Calculated properties

RPBE predicts that V at the Σ9 (114)[1-10] symmetric tilt grain boundary in bcc Mo (one solute atom per 0.84 nm²) (remark: the same calculation in r2SCAN missed its lab check) has an E_seg,min (from a bulk Mo substitutional site, negative if bound) of -0.06 eV.